crystal  symmetry  case  method  remark  result
Ta2AlO6  P42/mnm  -  LDA  -  calculated bandgap 0.00 eV
Zr8NO2  P-3m1  (10-10) surface, 11.7 Å film  HSE03  doubtful: it includes the strain energy of another functional's geometry  γ_surf 1.58 J m-2
Nb2WCo8Al  R3m  Mo incorporated on the W sublattice (MoW), 1 out of 4  GGA-PBEsol  doubtful  cell spin magnetic moment 3.346 μ_B
Ir2B3  P63/mmc  -  vdW-DF2  -  calculated bandgap 0.00 eV
Y4RuIr  C2/c  -  r2SCAN+SOC  -  DOS near EF (about ±0.4 eV) 0.751 states/eV per atom
Ca4LaB3O10  Cm  -  PBE0+SOC  -  calculated width of the largest electronic gap close to EF 6.753 eV; calculated ε(lowest unoccupied) − ε(highest occupied) 6.753 eV
YSc4AlN6  P3m1  -  r2SCAN+SOC  -  heat of formation -1.94 eV/atom
WV2O6  P42/mnm  Cd incorporated on the W sublattice (Cd_W), 1 out of 4  AM05  doubtful: it includes the strain energy of another functional's geometry  ΔE_sub 2.19 eV
PdNi  P3m1  -  r²SCAN  -  V/N 13.0 Å^3/atom
ordered Sn0.25Si0.25Ge0.5  Imm2  (110) surface plane, d_slab = 7.8 Å, hydrogen termination  r²SCAN  -  VBM depth below vacuum 4.98 eV
LaNiAgSi2  P4/nmm  (100) surface, 8.3 Å film  HISS  doubtful: it includes the strain energy of another functional's geometry  γ_surf 1.54 J m-2
MgCu2SiTe3S  Pc  -  r²SCAN  -  ΔE_mix vs. Pmn21 MgCu2SiS4 and Pmn21 MgCu2SiTe4 29.41 meV/atom
BeGaAlSe4  I-4  Pb incorporated on the Al sublattice (PbAl), 1 out of 8  r²SCAN  doubtful: the moment doesn't fit the electron count, so bands are partly filled on this k-mesh  cell spin magnetic moment 0.750 μ_B; largest on-site spin moment 0.090 μ_B
ScTi2Ga4  I4/mmm  (101) surface plane, 8.3 Å slab  LDA  -  DOS near EF (about ±0.2 eV) 0.968 states/eV per atom
Ni3Ag5Au4In4  P-43m  -  GGA-PBEsol  doubtful: two programs disagree under PBEsol  index of refraction at 193 nm 1.300
TiPtO4  I41md  F incorporated on the O sublattice (FO) (next to 2 Pt and 1 Ti), 1 out of 24  GGA-PBEsol  -  ΔE_sub 0.05 eV